crystal; space group; case; functional; result
Ta4AlC3 MAX phase; -; -; DFT (r2SCAN); "total DOS at the Fermi energy calculated with SOC 0.24 per eV per atom; cohesive energy including spin-orbit coupling 7.65 eV per atom"
In3Al5O12(110) surface; Ia-3d, #230; outermost layer half a layer of Al, subsurface O, from the bulk band edges; hybrid DFT (HSE06); ionization potential (IP) 8.4 eV